Computed values

Ni2Mo3O8 (P63mc, hexagonal), Li at the Ni position (6-fold site), 1 in every 4 substituted
functional: PBEsol+DMFT
maximum dynamically screened moment of a d shell in the paramagnetic state: 1.864 μ_B
maximum instantaneous local moment of a d shell: 1.929 μ_B

NiSeO3 (Pnma), neutral O vacancy (3-fold site), 40-atom cell
functional: PBEsol+DMFT
remark: not the ground state
maximum dynamically screened moment of a d shell in the paramagnetic state: 1.893 μ_B
maximum instantaneous local moment of a d shell: 1.923 μ_B

Hf2CoNi6, slab model of the (001) surface, roughly 12 angstroms thick, using the ordered phase's crystallographic axes, outermost nickel atoms replaced by palladium
functional: PBEsol+DMFT
maximum dynamically screened moment of a d shell in the paramagnetic state: 0.476 μ_B
maximum instantaneous local moment of a d shell: 1.474 μ_B
quasiparticle mass renormalization: 1.523

Fe2Ir4GaAl (P4/mmm), Co substituting for Ir, 1 in 16
functional: PBEsol+DMFT
maximum dynamically screened moment of a d shell in the paramagnetic state: 2.864 μ_B
maximum instantaneous local moment of a d shell: 3.011 μ_B

Sr2Mn3As2O2 (I4/mmm), (100) surface, 7.8 Å film
functional: PBEsol+DMFT
maximum dynamically screened moment of a d shell in the paramagnetic state: 4.639 μ_B
maximum instantaneous local moment of a d shell: 4.675 μ_B

AgTl2CrCl6 (C2/m)
functional: PBEsol+DMFT
maximum dynamically screened moment of a d shell in the paramagnetic state: 3.102 μ_B
maximum instantaneous local moment of a d shell: 3.262 μ_B

Y4RuIr2(0001) surface (R-3m, rhombohedral), 15.5 Å thick
functional: PBEsol+DMFT
maximum dynamically screened moment of a d shell in the paramagnetic state: 0.099 μ_B
maximum instantaneous local moment of a d shell: 1.453 μ_B
quasiparticle mass renormalization: 1.037

Ni8Cu (I4/mmm, tetragonal)
functional: PBEsol+DMFT
maximum dynamically screened moment of a d shell in the paramagnetic state: 0.325 μ_B
maximum instantaneous local moment of a d shell: 1.035 μ_B
quasiparticle mass renormalization: 2.268

Ba2CuP2O8 (C2/m)
functional: PBEsol+DMFT
remark: not the ground state
maximum dynamically screened moment of a d shell in the paramagnetic state: 0.858 μ_B
maximum instantaneous local moment of a d shell: 0.938 μ_B

CsCl-type ruthenium aluminide
functional: PBEsol+DMFT
maximum dynamically screened moment of a d shell in the paramagnetic state: 0.138 μ_B
maximum instantaneous local moment of a d shell: 1.409 μ_B

TiVRhGa (F-43m, cubic), Ag at the Rh position, 1 in every 8 substituted
functional: PBEsol+DMFT
maximum dynamically screened moment of a d shell in the paramagnetic state: 2.535 μ_B
maximum instantaneous local moment of a d shell: 2.901 μ_B

WRu2Zn(110) surface (P4/mmm, tetragonal), 4.3 Å thick
functional: PBEsol+DMFT
maximum dynamically screened moment of a d shell in the paramagnetic state: 0.150 μ_B
maximum instantaneous local moment of a d shell: 1.520 μ_B
quasiparticle mass renormalization: 1.148

YFePdSi2(100) surface (I-4m2, tetragonal), 7.9 Å thick
functional: PBEsol+DMFT
maximum dynamically screened moment of a d shell in the paramagnetic state: 1.182 μ_B
maximum instantaneous local moment of a d shell: 2.005 μ_B
quasiparticle mass renormalization: 1.829

SrCuCrAs2 (I-4m2, tetragonal), Ca at the Sr position, 1 in every 5 substituted
functional: PBEsol+DMFT
maximum dynamically screened moment of a d shell in the paramagnetic state: 3.341 μ_B
maximum instantaneous local moment of a d shell: 3.641 μ_B

TiPtAu (P4/nmm, tetragonal)
functional: PBEsol+DMFT
maximum dynamically screened moment of a d shell in the paramagnetic state: 0.107 μ_B
maximum instantaneous local moment of a d shell: 1.571 μ_B
quasiparticle mass renormalization: 1.120

Y2CoAg (P4/mmm), Ni substituting for Co, 1 in 8
functional: PBEsol+DMFT
maximum dynamically screened moment of a d shell in the paramagnetic state: 0.495 μ_B
maximum instantaneous local moment of a d shell: 1.494 μ_B

ordered Ti2Sn0.5Si0.5N (P-6m2, hexagonal)
functional: PBEsol+DMFT
maximum dynamically screened moment of a d shell in the paramagnetic state: 0.123 μ_B
maximum instantaneous local moment of a d shell: 1.578 μ_B

CsCl-type cobalt monosilicide (Pm-3m, cubic), Nb at the Co position, 1 in every 16 substituted
functional: PBEsol+DMFT
maximum dynamically screened moment of a d shell in the paramagnetic state: 0.368 μ_B
maximum instantaneous local moment of a d shell: 1.663 μ_B

GeCr2VSe6 (R3, rhombohedral)
functional: PBEsol+DMFT
maximum dynamically screened moment of a d shell in the paramagnetic state: 3.169 μ_B
maximum instantaneous local moment of a d shell: 3.409 μ_B

Ta4NbMo (P4/mmm, tetragonal)
functional: PBEsol+DMFT
maximum dynamically screened moment of a d shell in the paramagnetic state: 0.102 μ_B
maximum instantaneous local moment of a d shell: 1.726 μ_B
quasiparticle mass renormalization: 1.040

BaVO2H (P4/mmm, tetragonal), neutral O self-interstitial, 30-site supercell
functional: PBEsol+DMFT
maximum dynamically screened moment of a d shell in the paramagnetic state: 1.967 μ_B
maximum instantaneous local moment of a d shell: 2.219 μ_B

β-indium monoselenide (P63/mmc, hexagonal), Nb at the In position, 1 in every 16 substituted
functional: PBEsol+DMFT
maximum dynamically screened moment of a d shell in the paramagnetic state: 1.765 μ_B
maximum instantaneous local moment of a d shell: 2.238 μ_B

MgTiNi4 (F-43m), neutral Mg vacancy, 24-atom cell
functional: PBEsol+DMFT
maximum dynamically screened moment of a d shell in the paramagnetic state: 0.093 μ_B
maximum instantaneous local moment of a d shell: 1.661 μ_B

Co2NiAl5 (R-3m, rhombohedral)
functional: PBEsol+DMFT
maximum dynamically screened moment of a d shell in the paramagnetic state: 0.780 μ_B
maximum instantaneous local moment of a d shell: 1.571 μ_B

RhNi3Se8 (P-3m1, trigonal), nanosheet, layer count 2
functional: PBEsol+DMFT
maximum dynamically screened moment of a d shell in the paramagnetic state: 0.034 μ_B
maximum instantaneous local moment of a d shell: 1.202 μ_B
quasiparticle mass renormalization: 1.057

CoPt3 (Pm-3m, cubic), Ga at the Pt position, 1 in every 24 substituted
functional: PBEsol+DMFT
maximum dynamically screened moment of a d shell in the paramagnetic state: 1.637 μ_B
maximum instantaneous local moment of a d shell: 1.923 μ_B